First-principles data

We ran HISS on a Ce atom occupying a Ti lattice site (Ce_Ti) (6-fold site) in ε-TiO (16.7% Ce-doped) (remark: doubtful: the average over energy may be far from the value at the Fermi level itself, and can even change the other way) and found that its density of states within about 0.4 eV of the Fermi level is 0.076 states/eV per atom.
When an As atom occupying an O lattice site (As_O) in a sheet of OsTlOCl4 (1/4 substitution) is calculated with MVS, the density of states within about 0.4 eV of the Fermi level is 0.367 states/eV per atom.
We ran DFT (LDA) on V substituting for Zr in Zr3Zn3N [Fd-3m] (1 in 12) and found that its density of states within about 0.4 eV of the Fermi level is 0.665 states/eV per atom.
We ran DFT-PBEsol on Zr6PtIn [Pm-3] and found that its density of states within about 0.4 eV of the Fermi level is 1.029 states/eV per atom.
We ran AM05 on a Ta atom occupying an Al lattice site (Ta_Al) in Ti2AlN MAX phase (1/8 substitution) and found that its density of states within about 0.4 eV of the Fermi level is 0.532 states/eV per atom.
We ran v2-sregTM on a Ru atom occupying an Au lattice site (Ru_Au) in A15 Ta3Au (1/8 substitution) and found that its density of states within about 0.4 eV of the Fermi level is 1.023 states/eV per atom.
When a Zn atom occupying a Nb lattice site (Zn_Nb) (site 1 of 3) in 4H-NbSe2 (25% Zn-doped) is calculated with r2SCAN+D3(BJ), the density of states within about 0.4 eV of the Fermi level is 0.620 states/eV per atom.
We ran HISS on a neutral Ta-on-Ru antisite (Ta_Ru) (site 2 of 3) in Ti2Ta2Ru3Cu [R3m] (32-site supercell) and found that its density of states within about 0.4 eV of the Fermi level is 0.260 states/eV per atom.
We ran TASK on an Ag atom occupying a Zn lattice site (Ag_Zn) (site 2 of 3) in Ca5Zn3 [Fmmm] (1/12 substitution) and found that its density of states within about 0.4 eV of the Fermi level is 0.706 states/eV per atom.
When a Zn atom occupying an Al lattice site (Zn_Al) (site 1 of 3) in CuAl5 [P4/mmm] (1/20 substitution) is calculated with DFT (LDA), the density of states within about 0.4 eV of the Fermi level is 0.338 states/eV per atom.
We ran DFT-r2SCAN on a Zr atom occupying a Sc lattice site (Zr_Sc) in ScTaCr4 [F-43m] (1/4 substitution) and found that its density of states within about 0.4 eV of the Fermi level is 0.577 states/eV per atom.
We ran DFT-r2SCAN on LaCo4B4 [P42/n] and found that its density of states within about 0.4 eV of the Fermi level is 0.509 states/eV per atom.